Calculated properties

formula & space group & case & method & result \\
\hline
ordered BaZr$_{0.5}$Ti$_{0.5}$O$_{3}$ & Pmm2 & -2.25% biaxial strain in the (001) plane, other dimensions held & GGA-PBE & average nearest-neighbour interatomic distance 2.130 Å; shortest center-to-vertex distance in the O coordination polyhedron 1.825 Å; d$_{max}$ from O to its first coordination shell 2.151 Å \\
ordered InP$_{0.5}$As$_{0.5}$ & P$\bar{4}$m2 & +2.25% biaxial strain in the (001) plane, other dimensions held & GGA-PBEsol & average nearest-neighbour interatomic distance 2.611 Å; shortest center-to-vertex distance in the P coordination polyhedron 2.597 Å; d$_{max}$ from P to its first coordination shell 2.597 Å \\
K$_{2}$OSe & P6$_{3}$mc & +1.6% uniaxial strain along [0001], other dimensions held & LDA & average nearest-neighbour interatomic distance 2.360 Å; shortest center-to-vertex distance in the K coordination polyhedron 2.722 Å; d$_{max}$ from K to its first coordination shell 3.580 Å \\
In2AlP2As & P3m1 & on the lattice of In2AlP2Sb & GGA-PBE & average nearest-neighbour interatomic distance 2.561 Å; ⟨d⟩ from the As site to its 4 NNs 2.685 Å \\